Simulation summary

HfO8Ti2Zr in #38 by DFT-PBE (remark: doubtful: it includes the strain energy of another functional's geometry) → enthalpy of mixing ΔH_mix from the Amm2 end members HfZr3O8 and HfTi3O8 59.62 meV/atom